At the r²SCAN level, orthorhombic Sr$_{2}$TaNbO$_{7}$ (Amm2, No. 38) (remark: doubtful: the cell and its end members may not have kept one structure) shows a formation energy referenced to the Cmcm phases of Sr$_{2}$Ta$_{2}$O$_{7}$ and Sr$_{2}$Nb$_{2}$O$_{7}$ of 0.182 meV atom⁻¹.